Compound	Space group	System	Theory	Density of states N(E) averaged over approximately EF ± 0.4 eV [states/eV per atom]
Ca2PtAl3	R-3m	neutral Ca-on-Al antisite, 24-atom cell	optB86b-vdW	0.485